DFT results

Compound  Space group  Case  Functional  Remark  Result  experiment
CaCu4Tl  F-43m  -  MACE-MPA-0 (machine-learned potential)  -  wavenumber of the lowest-lying optical phonon at the Brillouin zone centre (negative if imaginary) 74.93 cm^-1  -
V5Mo  Cmmm  -  DFT (r2SCAN)  -  V/N 14 Å³/atom  -
orthorhombic Nb5Cr intermetallic  #65  under 20 GPa pressure  DFT-PBEsol  -  wavenumber of the lowest-lying optical phonon at the Brillouin zone centre (negative if imaginary) 131.6 cm^-1  -
tetragonal SrTiPt2Ga intermetallic  #119  -  rVV10  doubtful: it includes the strain energy of another functional's geometry  heat of formation -0.8 eV atom⁻¹  -
tetragonal AgTi4 intermetallic  #139  -  EAM (force field)  -  C44 50.81 GPa; Poisson's ratio (Voigt–Reuss–Hill average) 0.354; longitudinal sound speed in the polycrystalline material 5.021 km/s; S-wave velocity of the polycrystalline material 2.385 km/s; Debye characteristic temperature from elastic data 305.3 K  -
orthorhombic Ga4AlSb5 (gallium aluminum antimonide)  #44  -  r2SCAN0  -  calculated energy band gap 1.8 eV  Al0.2Ga0.8Sb (alloy, F-43m): band gap = 0.94 eV (300 K, cast ingot, p-type 8.6e17 to 2.8e18 cm-3, optical)
rhombohedral HfSTe  #166  -  rVV10  -  V/N 27 Å³/atom  -
orthorhombic SiC  #65  -0.8% (001) biaxial strain  HSE06+D3(BJ)  -  total energy per atom referenced to zero strain 1.852 meV per atom; mean in-plane stress σ∥ (positive = tensile) -2.727 GPa  -
Cs2MgBr4  I4/mmm  -  DFT (r2SCAN)  -  a-axis lattice constant 5.410 angstrom; length of lattice vector c 17.74 angstrom; density 3.900 g/cm3; average distance from each atom to its closest neighbor 2.965 angstrom; mean nearest-neighbor distance dNN(Br) 2.690 angstrom  -
tetragonal V2Al intermetallic  #139  -  DFT (LDA)  -  N(E) within ~0.2 eV of EF 0.897 states/eV per atom; mean Fermi velocity ⟨vF⟩ 2.882 10⁵ m/s  -
tetragonal In3AlP4 (indium aluminum phosphide)  #121  -2.4% biaxial strain in (100), no Poisson relaxation  DFT (r2SCAN)  -  wavenumber of the lowest-lying optical phonon at the Brillouin zone centre (negative if imaginary) 72.44 cm^-1; mean high-frequency relative permittivity 8.693; n_avg (long-wavelength limit, mean over directions) 2.948  -
orthorhombic BaSr5Si2O10  #42  -2.4% (001) biaxial strain  SCAN  -  calculated energy band gap 4.3 eV  -
KAsS2  P-3m1  -  PET-OMAD-S+D3(BJ) (machine-learned potential)  -  V/N 22 Å³/atom  -
trigonal In3Sb2 (indium antimonide)  #164  -  DFT-PBEsol  -  product of resistivity and electron mean free path along the c direction 34.13 10⁻¹⁶ Ω m²  -
hexagonal VZn3 intermetallic  #194  -  hybrid DFT (HSE06)  -  N(E) within ~0.2 eV of EF 0.224 states/eV per atom; maximum site-projected spin moment 1.558 μB  -
trigonal In2GaAlAs4 (indium gallium aluminum arsenide)  #156  lattice parameters set to In2GaAlP4 values  hybrid DFT (HSE06)  without LO-TO splitting  highest phonon wavenumber at q = 0 (without LO–TO splitting) 408 cm^-1  -